Ba2CaTe3 in P-3m1, no. 164; DFT-PBEsol; theoretical band gap: 1.32 eV
Au5In2 in Cccm; r2SCAN+rVV10; theoretical band gap: 0.00 eV
Bi2O3 in P31c, no. 159, (0001)-plane biaxial strain: -2.4%; DFT-HSE06; theoretical band gap: 2.41 eV [expt.: unstrained Bi2O3 (P21/c): band gap = 2.8 eV (approximate)]
MnN2O2 in P-3m1, no. 164; evGW@r2SCAN; theoretical band gap: 4.48 eV